Calculated properties

orthorhombic TiNbSi4 (titanium niobium silicide) [Amm2, no. 38] was studied in PBE (remark: doubtful: it includes the strain energy of another functional's geometry), where its heat of formation equals -0.5 eV atom⁻¹. Within MACE-MPA-0 (machine-learned potential), a (010)-oriented surface of orthorhombic Ta2O5 (tantalum oxide) [Cmmm, no. 65] (6.6 Å film) is found to have a specific surface energy of 0.7 J/m^2.